According to LAK ΔSCF on r2SCAN geometries, an In atom (neighbours O at 2.04, 2.09, 2.11, 2.18 and 2.27 Å; nearest metal Ga at 2.84 Å) in a-InGaZnO$_4$ model prepared by cooling at 3 K/ps (pristine, quenched model 1) (remark: not checked against measurements; a learned potential made the glass) has an In 3d core-level binding energy shift relative to the In average in the defect-free film of 0.21 eV.